DFT results

At the PBEsol level, HgP2 [Cm, monoclinic] (remark: doubtful: it relaxed to a cell whose proportions differ from the given one's by over 8%) shows a theoretical band gap of 0.37 eV.
At the HSE12 level, the (100) surface of SrMoO4 [Cmcm] (7.6 Å film) shows a theoretical band gap of 6.29 eV.